{"formula": "AlB3PNAs2", "sg": "Cm", "xc": "HSE06", "remark": "doubtful: the cell and its end members may not have kept one structure", "enthalpy of mixing ΔH_mix from the Cmm2 end members AlB3P2As2 and AlB3N2As2 [meV per atom]": 66.32}